DFT results

formula, system, functional, remark, "log₁₀(r(NiSi(010))/r(SiO2)), T = 250 °C"
"bare NiSi(010), in the setting Pnma, whose b is the shortest axis versus amorphous SiO2 with 4.1 OH per nm²", "initial uptake of MoCl5 after the inhibitor (dimethylamino)trimethylsilane (100 Pa; a layer with a one-molecule gap in each cell wherever it stays, which leaves NiSi(010) with none), precursor at 10 Pa", transition-state theory on r2SCAN+rVV10 (no better than guessing on published processes), "this method missed its lab check on sticking probabilities; first steps on ideal surfaces, not a film's selectivity; one patch of a glass that a learned potential made; the slab has a lower form; this approach missed its lab check on selectivity; uptake on NiSi(010) may be too high", 6.2